DFT results

crystal; space group; case; method; result
cubic HfN (hafnium nitride); Fm-3m; interstitial iron diffusion; r2SCAN; "iron Bader net charge in the minimum-energy state -1.45 e; magnetic moment of Fe in the lowest-energy state 0 μ_B; relaxation volume Ω_rel of the lowest-energy state 21.3 Å^3; shortest Fe–N interatomic distance in the most stable configuration 1.79 Å; shortest Fe–Hf interatomic distance in the most stable configuration 2.28 Å"
cubic CoSi2 (cobalt disilicide); Fm-3m; vacancy-mediated iron diffusion, substitutional on the Co site, paired with V_Co; r2SCAN; "iron Bader net charge in the minimum-energy state -0.91 e; magnetic moment of Fe in the lowest-energy state 0 μ_B; relaxation volume Ω_rel of the lowest-energy state -2.9 Å^3; shortest Fe–Si interatomic distance in the most stable configuration 2.26 Å"